At the scalar-relativistic r²SCAN level, an isolated neutral Fe–Bi atom pair (lowest electronic state found, spin-unrestricted) shows a N<sub>α</sub> − N<sub>β</sub> at R = 1.4 Å of 3, a N<sub>α</sub> − N<sub>β</sub> at R = 1.5 Å of 3, a N<sub>α</sub> − N<sub>β</sub> at R = 2 Å of 5, a N<sub>α</sub> − N<sub>β</sub> at R = 2.2 Å of 5 and a N<sub>α</sub> − N<sub>β</sub> at R = 2.4 Å of 5.
At the scalar-relativistic r²SCAN level, an isolated pair of neutral Ne and Ru atoms (lowest electronic state found, spin-unrestricted) shows a N<sub>α</sub> − N<sub>β</sub> at R = 0.6 Å of 2, a N<sub>α</sub> − N<sub>β</sub> at R = 0.7 Å of 2, a N<sub>α</sub> − N<sub>β</sub> at R = 0.8 Å of 2, a N<sub>α</sub> − N<sub>β</sub> at R = 0.9 Å of 2, a N<sub>α</sub> − N<sub>β</sub> at R = 1 Å of 2 and a N<sub>α</sub> − N<sub>β</sub> at R = 1.1 Å of 2.
According to scalar-relativistic Hartree-Fock, an isolated neutral P–Rh atom pair (lowest electronic state found, spin-unrestricted) (remark: unlike r2SCAN's) has a N<sub>α</sub> − N<sub>β</sub> at R = 1.4 Å of 2, a N<sub>α</sub> − N<sub>β</sub> at R = 1.5 Å of 2, a N<sub>α</sub> − N<sub>β</sub> at R = 1.6 Å of 2, a N<sub>α</sub> − N<sub>β</sub> at R = 1.8 Å of 4 and a N<sub>α</sub> − N<sub>β</sub> at R = 2 Å of 4.
At the scalar-relativistic CCSD(T) level, the Ge–Ge pair (neutral atoms, isolated) (lowest electronic state found, spin-unrestricted) (remark: unlike r2SCAN's) shows a N<sub>α</sub> − N<sub>β</sub> at R = 1.8 Å of 0.00.
At the scalar-relativistic Hartree-Fock level, an isolated neutral Ni–Rh atom pair (lowest electronic state found, spin-unrestricted) (remark: unlike r2SCAN's) shows a N<sub>α</sub> − N<sub>β</sub> at R = 1.2 Å of 3, a N<sub>α</sub> − N<sub>β</sub> at R = 1.3 Å of 3 and a N<sub>α</sub> − N<sub>β</sub> at R = 1.4 Å of 3.
According to scalar-relativistic r²SCAN, an isolated neutral Fe–Lu atom pair (lowest electronic state found, spin-unrestricted) has a N<sub>α</sub> − N<sub>β</sub> at R = 0.3 Å of 3, a N<sub>α</sub> − N<sub>β</sub> at R = 0.35 Å of 3, a N<sub>α</sub> − N<sub>β</sub> at R = 0.4 Å of 3, a N<sub>α</sub> − N<sub>β</sub> at R = 0.45 Å of 1, a N<sub>α</sub> − N<sub>β</sub> at R = 0.5 Å of 1 and a N<sub>α</sub> − N<sub>β</sub> at R = 0.6 Å of 1.
According to scalar-relativistic PBE0, an isolated neutral Y–Sn atom pair (lowest electronic state found, spin-unrestricted) (remark: unlike r2SCAN's) has a N<sub>α</sub> − N<sub>β</sub> at R = 2.6 Å of 3.
At the scalar-relativistic r²SCAN level, an isolated neutral Sr–Hf atom pair (lowest electronic state found, spin-unrestricted) shows a N<sub>α</sub> − N<sub>β</sub> at R = 0.35 Å of 2, a N<sub>α</sub> − N<sub>β</sub> at R = 0.4 Å of 2, a N<sub>α</sub> − N<sub>β</sub> at R = 0.45 Å of 2, a N<sub>α</sub> − N<sub>β</sub> at R = 0.5 Å of 2, a N<sub>α</sub> − N<sub>β</sub> at R = 0.6 Å of 2 and a N<sub>α</sub> − N<sub>β</sub> at R = 0.7 Å of 2.
At the scalar-relativistic r²SCAN level, an isolated pair of neutral Ru and Pd atoms (lowest electronic state found, spin-unrestricted) shows a N<sub>α</sub> − N<sub>β</sub> at R = 0.9 Å of 2, a N<sub>α</sub> − N<sub>β</sub> at R = 1 Å of 2, a N<sub>α</sub> − N<sub>β</sub> at R = 1.1 Å of 2, a N<sub>α</sub> − N<sub>β</sub> at R = 1.2 Å of 2, a N<sub>α</sub> − N<sub>β</sub> at R = 1.3 Å of 2 and a N<sub>α</sub> − N<sub>β</sub> at R = 1.4 Å of 2.
At the scalar-relativistic ωB97M-V level, an isolated pair of neutral He and N atoms (lowest electronic state found, spin-unrestricted) (remark: unlike r2SCAN's) shows a N<sub>α</sub> − N<sub>β</sub> at R = 1.3 Å of 1.
According to scalar-relativistic ωB97M-V, an isolated neutral Al–Bi atom pair (lowest electronic state found, spin-unrestricted) (remark: unlike r2SCAN's) has a N<sub>α</sub> − N<sub>β</sub> at R = 0.25 Å of 0.00, a N<sub>α</sub> − N<sub>β</sub> at R = 0.3 Å of 0.00, a N<sub>α</sub> − N<sub>β</sub> at R = 0.35 Å of 0.00 and a N<sub>α</sub> − N<sub>β</sub> at R = 0.4 Å of 0.00.
According to scalar-relativistic CCSD(T), an isolated neutral Ti–Te atom pair (lowest electronic state found, spin-unrestricted) (remark: unlike r2SCAN's) has a N<sub>α</sub> − N<sub>β</sub> at R = 1.1 Å of 0.00 and a N<sub>α</sub> − N<sub>β</sub> at R = 1.8 Å of 0.00.